formula	system	theory	result
gas-phase reaction between In(CH3)3 and SiF2 yielding the insertion product In(SiF2CH3)(CH3)2	-	ωB97X-D3(BJ)	In-C distance (broken bond, in the product) 3.82 Å; In-C Mayer bond order (broken bond, in the product) 0.00; In-Si distance (new bond in the product) 2.56 Å; In-Si Mayer bond order (new bond in the product) 0.90; Si-C distance (new bond in the product) 1.86 Å; Si-C Mayer bond order (new bond in the product) 1.12
gaseous InMe2	name: dimethylindium	ωB97X-D3(BJ)	In-C distance (center to ligand) 2.184 Å; C-In-C angle 118 degrees
gaseous InMe(OMe)2	-	PBE0-D3(BJ)	In-C distance (centre to ligand) 2.123 Å; In-O distance (centre to ligand) 1.989 Å; intrinsic atomic orbital charge on the central In 1.24 e; Bader charge on the central In 1.60 e
gaseous InMe(OSiH3)⁺	singlet, cation of: methyl(siloxo)indium	ωB97X-D3(BJ)	In-C distance 2.074 Å; In-O distance 1.868 Å; C-In-O angle 176 degrees
gaseous InMe3(NH3)	name: amminetrimethylindium	ωB97X-D3(BJ)	In-C distance (center to ligand) 2.167 Å; In-N distance 2.421 Å; C-In-C angle 119 degrees; C-In-N angle 96 degrees
gaseous InEtCl2⁺	doublet, cation of: dichloro(ethyl)indium	ωB97X-D3(BJ)	In-C distance (center to ligand) 2.420 Å; In-Cl distance (center to ligand) 2.235 Å; smallest C-In-Cl angle 104 degrees; largest C-In-Cl angle 105 degrees; Cl-In-Cl angle 152 degrees
gaseous InMe(OH2)	name: aqua(methyl)indium	ωB97X-D3(BJ)	In-C distance 2.247 Å; In-O distance 2.696 Å; C-In-O angle 76 degrees
gaseous InMe(NMe2)⁻	singlet, anion of: (dimethylamido)(methyl)indium	ωB97X-D3(BJ)	In-C distance (center to ligand) 2.287 Å; In-N distance 2.161 Å; C-In-N angle 95 degrees
gaseous In(CH2tBu)Cl2⁻	doublet, anion of: dichloro(neopentyl)indium	ωB97X-D3(BJ)	In-C distance (center to ligand) 2.215 Å; In-Cl distance (center to ligand) 2.472 Å; smallest C-In-Cl angle 103 degrees; largest C-In-Cl angle 112 degrees; Cl-In-Cl angle 104 degrees
transition state for the gas-phase silylation reaction In(CH3)3 + SiH2Cl2 → In(SiHCl2)(CH3)2 + CH4	along the singlet reaction coordinate	ωB97X-D3(BJ)	In-C distance (breaking bond) 2.38 Å; In-C Mayer bond order (breaking bond) 0.55; H-Si distance (breaking bond) 1.83 Å; H-Si Mayer bond order (breaking bond) 0.46; In-Si distance (forming bond) 2.87 Å; In-Si Mayer bond order (forming bond) 0.30
gaseous InEt2(hmds)⁺	doublet, cation of: (bis(trimethylsilyl)amido)diethylindium (INCA-1)	ωB97X-D3(BJ)	In-C distance (center to ligand) 2.121 Å; In-N distance 2.220 Å; C-In-C angle 148 degrees; C-In-N angle 106 degrees
gaseous InMe(dmae)	name: (2-dimethylaminoethoxo)(methyl)indium	ωB97X-D3(BJ)	In-C distance (center to ligand) 2.188 Å; In-O distance 2.061 Å; In-N distance 2.397 Å; C-In-N angle 102 degrees; C-In-O angle 112 degrees; N-In-O angle 80 degrees